At the r²SCAN+rVV10 level, RbCrP₂Se₇ (C2) shows a distance to the next valence band of its spin of 0.04 eV.
At the r²SCAN+rVV10 level, FrAmBr₆ (R3̄m) shows a distance to the next valence band of its spin of 0.17 eV.